Within r²SCAN+SOC, RbAgSe (No. 129) is found to have a calculated band gap of 0.8 eV.
La$_{2}$PdIrMg$_{4}$ (No. 38) (using the La$_{2}$PdIrIn$_{4}$ cell parameters) was studied in PET-OMAD-S (machine-learned potential) (remark: without LO-TO splitting), where its highest-frequency Γ mode without LO–TO splitting equals 279 cm^-1.
Li2AgSn (Fm-3m) (on the lattice of Rh2AgSn) was studied in r²SCAN-L, where its near-Fermi-level density of states (DOS, window half-width ≈ 0.2 eV) equals 0.280 states/eV per atom and its average electron speed at the Fermi level equals 10.60 10⁵ m/s.
Ga$_{2}$SeS (No. 156) was studied in HSE06+D3(BJ), where its minimum optical phonon frequency ω$_{min}$ at the Γ point (imaginary modes negative) equals 24.53 cm^-1.